crystal & space group & functional & plasma frequency ω$_p$ [eV] & RMS Fermi velocity [×10⁵ m/s] & ρ$_0$ × λ [×10⁻¹⁶ Ω m²] & minimum plasma frequency [eV] & plasma frequency along the direction where it is highest [eV] & ρ × λ (best axis) [×10⁻¹⁶ Ω m²] \\
\hline
TaV$_3$Te$_8$ & P$\bar{6}$m2, #187 & r2SCAN+rVV10 & 1.50 & 2.76 & 67.3 & 1.37 & 1.56 & 57.9 \\